DFT results

| formula | system | method | remark | shortest Hf–O bond [angstrom] | maximum bond distance r_max(Hf–O) [angstrom] | shortest Hf–F bond [angstrom] | maximum bond distance r_max(Hf–F) [angstrom] |
|---|---|---|---|---|---|---|---|
| fluorinated (-111) facet of m-HfO2 (θ_F = 18.3 nm⁻²) | surface Hf atom (bonded to 4 O and 4 F; 2.4 Å below the adsorbate-free surface's top heavy atom; one of 3 alike) beside intact adsorbed Sn(NMe2)4, coverage = 0.76/nm2 | r2SCAN+rVV10 | the surface is metastable, as it has a lower form; a bond of the surface opens | 2.05 | 2.17 | 2.13 | 2.23 |